Task: estimate the HSE06 on r2SCAN+rVV10 geometries result for polar orthorhombic (Pca21) Hf0.5Zr0.5O2 with Y on 3.12% of the cation sites and F on 1.56% of the anion sites (stress-free, one quasi-random Zr16Hf15YO63F cell, lowest unconstrained path found for polarization reversal in 32 formula units).
Answer: calculated energy gap (at the transition state) 5.7 eV

Task: estimate the HSE06 (partly with r2SCAN force constants) + T-matrix and Boltzmann transport result for As_O in monoclinic hafnium oxide (threefold O site, charge +5, As relaxed off the site, like an interstitial beside a vacancy, no free-carrier scattering, averaged over directions) (remark: the same calculation in r2SCAN missed its lab check on dopants that give free carriers; the defect's scattering is probably a little low; the host's anharmonic force constants fit less well than usual).
Answer: defect concentration nd that lowers κL by 10% at 300 K 1.5e+19 per cm³ and defect concentration nd that lowers κL by 50% at 300 K 2.4e+20 per cm³

Q: What does PBEsol on HSE06 geometries give for a vanadium dopant on an Al site in alpha-alumina (R-3c) (charge -1, spin 3/2, about C3 symmetry, nucleus: Al with 6 O at 1.86 to 1.99 Å, 3.51 Å from the atom with the most spin, mean of 3 alike) (remark: the isotropic part lacks core polarization)?
A: The a_iso(²⁷Al) is 5.92 MHz and the axial part b of the aluminum-27 hyperfine interaction (A∥ = A_iso + 2b) is 0.63 MHz.

Q: What does r²SCAN give for S GB diffusion in fcc Ir (along the Σ3(111)[1-10] STGB) (remark: this method missed its lab check)?
A: The energy of substitutional S relative to the lowest-energy S configuration there is 0.00 eV and the relative energy of the substitutional S–vacancy pair on Ir sites, referenced to the most stable S state there is 0.32 eV.

Task: estimate the r2SCAN+rVV10 result for one He atom in amorphous Y2Si2O7 (at one cell's lowest site, centred 2.51 Å from the nearest atom of the undisturbed glass, closest contact He to O 2.54 Å) (remark: not checked against measurements; a learned potential made the glass).
Answer: gas insertion energy E_ins (w.r.t. the free gas, negative for binding) 0.03 eV and zero-point energy correction to the solution energy 0.05 eV

Q: What does transition-state theory on rev-vdW-DF2//r2SCAN+rVV10 give for the reaction SnH3* + H* → SnH2* + H2(g) (elimination from an adsorbed fragment; the group's H leaves with the other site's H) at the two atoms of one dimer (Si-SnH3 and Si-H) on otherwise passivated Si(001)-(2×1):H surface (2.36 nm² cell) (remark: not checked against measurements; its electronic state is in doubt)?
A: The common logarithm of the barrier-crossing rate coefficient in s⁻¹ at 400 °C is 0.3, the common logarithm of the barrier-crossing rate coefficient in s⁻¹ at 600 °C is 3.5, the common logarithm of the barrier-crossing rate coefficient in s⁻¹ at 800 °C is 5.6 and the common logarithm of the barrier-crossing rate coefficient in s⁻¹ at 1000 °C is 7.0.

Q: What does r²SCAN give for (V_O + N) near the interface of GaN(0001) with overlying HfO2 (0.8 Å into the amorphous HfO2 from interface 1, the Ga face, (0001), of GaN against HfO2) (remark: one site in one model; not checked against measurements)?
A: The energy required to remove the N atom to a free neutral atom at fixed defect charge -1 is 8.24 eV.

Q: What does harmonic transition-state theory on optB88-vdW//rev-vdW-DF2 give for the reaction Ru(C2H5)Cp(CO)2* → RuCp(CO)2* + C2H5* on Ru(10-15) precovered with 8.9 O per nm² (1.69 nm² cell) (remark: the same calculation in rev-vdW-DF2 missed its lab check on clean surfaces' barriers; the layer has a lower arrangement that the search missed; the program warned about an electronic state; the layer rearranges into a higher form than its reference, and a lower one may exist; the search may have missed a lower arrangement of the layer; may be too fast, as any rise to the separated fragments isn't counted)?
A: The log10 of the reactive sticking coefficient at 300 °C, neglecting site blocking by the layer is 0.0.